At the r2SCAN meta-GGA level, dissolved Li in Pd2Si (P-62m, No. 189) (Δμ_i ≤ 0 and vacancy E_f ≥ 0 as the only bounds on the rich limits, no limits from other compounds) (remark: this method missed its lab check; this route is in doubt) shows an equilibrium activation energy Q for diffusion via Pd vacancies in the Pd-rich limit, measured from its lowest-energy site of 4.09 eV and an equilibrium activation energy Q for diffusion via Pd vacancies in the Si-rich limit, measured from its lowest-energy site of 1.66 eV.